First-principles data

DFT-PBEsol run on tetragonal Pd-Ag-Bi compound Pd9AgBi2 (space group P4/mmm, no. 123), at 6 GPa finished: calculated energy gap = 0.00 eV